Simulation summary

[rev-vdW-DF2] clean Si(001)-2×1, band of the antisymmetric Si-H stretch of SiH2 bonded to C and Ge (one mode per cell) at the reacting site after the step SiH3CH3(g) → SiH2CH3* + H* (at neighbouring atoms of two dimers in one row (bare Ge and bare Ge)), 2.4 nm² cell (remark: the product may have lower forms): average length of the bonds undergoing the stretching vibration = 1.496 Å
[rev-vdW-DF2] (101)-oriented alpha-cristobalite SiO2 with 4.9 Q3 Si-OH surface sites per nm², band of the Si-H stretch of SiH3 bonded to O (the higher in wavenumber of 2 such; 2 modes per cell) at the reacting site before the step O-SiH3* + H2O → O-SiH2(OH)* + H2 (earlier: SiH3(NiPr2) binds at O-H and loses NiPr2 as HNiPr2), lateral cell size 1.6 nm²: average length of the bonds undergoing the stretching vibration = 1.489 Å